Calculated properties

Q: What does transition-state theory on optB88-vdW//r2SCAN+rVV10 give for MoO2Cl2 adsorbed on W(110), with half a layer of O in threefold hollows (2×1) (1.13 nm² cell) (remark: not checked against measurements; a bond of the adsorbed molecule is much longer than in the gas)?
A: The Arrhenius desorption activation energy of the intact molecule at 250 °C is 1.95 eV, the log10 of the rate constant for non-dissociative desorption in s⁻¹ at 150 °C is -4.4, the log10 of the rate constant for non-dissociative desorption in s⁻¹ at 250 °C is 0.0, the log10 of the rate constant for non-dissociative desorption in s⁻¹ at 350 °C is 3.0 and the log10 of the rate constant for non-dissociative desorption in s⁻¹ at 450 °C is 5.1.